Simulation summary

compound; space group; system; method; frequency of the lowest Γ-point optical mode (negative values denote imaginary frequencies) [1/cm]
BaWO₃; Pm-3m; -; PBEsol; 122.2
SiO2; Fd-3m; -0.5% biaxial strain in the (111) plane; Tersoff (force field); -271.4